DFT results

Formula, Space group, System, Method, Remark, Result
W3Ti, R-3m, "(0001) surface plane, film thickness 4.6 Å", HSE06, doubtful: it includes the strain energy of another functional's geometry, surface energy 3.61 J/m2
SnHg3Se4, Pmn21, "(110) surface, 11.4 Å film", HISS+SOC, -, electron affinity 3.54 eV
GaAlZn4Ag2O8, Amm2, -, MACE-MPA-0 (machine-learned potential), -, shear modulus (Hill average) 30.99 GPa; Young's modulus (Hill average) 85.29 GPa; highest zone-centre vibration of the computed cell 680.1 cm⁻¹; energy of mixing from AgZn2AlO4 and AgZn2GaO4 in the I-42m structure 0.895 meV/atom; Poisson's ratio (Hill average) 0.376; longitudinal speed of sound in a polycrystal 5.261 km/s
IrZrScMg, F-43m, "(110) surface plane, film thickness 9.4 Å", r2SCAN, -, calculated band gap 0.00 eV
Hf2MgO5, Cmcm, "(001) surface plane, film thickness 15.5 Å", optB88-vdW, doubtful: it includes the strain energy of another functional's geometry, surface energy 1.89 J/m2
ordered Mo0.5W0.5O3, P4mm, "Nb replacing W (Nb_W), 1 out of 4", AM05, doubtful: it includes the strain energy of another functional's geometry, substitution energy -0.08 eV
TiLi2Cs2O4, P-1, "neutral O vacancy (V_O) (site 3 of 4), relative to the pure elements, supercell of 36 atoms", SevenNet-l3i5 (machine-learned potential), -, defect formation energy 5.97 eV
MoTe2, P-6m2, -, r²SCAN+rVV10, -, hole mass (harmonic mean over directions) 0.854 m_e
ordered Mg0.4Zn0.6Te, I-4m2, "(100) surface plane, film thickness 6.6 Å", PBEsol, -, surface energy 0.36 J/m2
Sc6In2N, Fm-3m, "neutral N vacancy, 36-atom cell, from the pure elements", PBEsol, -, defect formation energy 4.86 eV
Ru3TaB, Pm-3m, "neutral B vacancy (V_B), periodic cell with 35 atoms", r2SCAN, -, mean outward shift of the defect site's first shell of neighbours -0.089 Å; largest shift of a host atom 0.117 Å
Sr3Bi2S4Te2, R-3m, "K substituting for Sr (site 2 of 2), 1 in 9", r²SCAN+D3(BJ), -, lattice constant a 4.250 Å; lattice constant c 61.69 Å; mean distance from the doped site to its 6 nearest neighbours 3.139 Å; change in volume per atom -0.657 %